{"formula": "Li2CaAl2O2N2", "sg": "P42/m, No. 84", "case": "(100) surface", "xc": "r²SCAN", "surface formation energy [J/m^2]": 1.09}